DFT results

With r²SCAN, we obtain for a F interstitial (F_i) in zinc-blende SiC (charge +1) (remark: rough, as an atom is too loosely held to be harmonic) a stretching force constant between F and C (the nearest C) of 8.6 eV/Å², a stretching force constant between F and Si (the nearest Si) of 17.7 eV/Å², a stretching force constant between F and C (the 2nd nearest C) of 6.9 eV/Å² and a stretching force constant between F and Si (the 2nd to 3rd nearest Si) of 3.3 eV/Å².

Calculations on interstitial F in C [Fd-3m] (neutral, 1 unpaired electron) with HSE (remark: from a small supercell, whose images affect the defect strongly; rough, as an atom is too loosely held to be harmonic) yield a stretching force constant between F and C (the nearest C) of 42.5 eV/Å², a stretching force constant between F and C (the 2nd nearest C) of 10.8 eV/Å², a stretching force constant between F and C (the 3rd nearest C) of 15.2 eV/Å² and a stretching force constant between F and C (the 4th to 5th nearest C) of 14.4 eV/Å².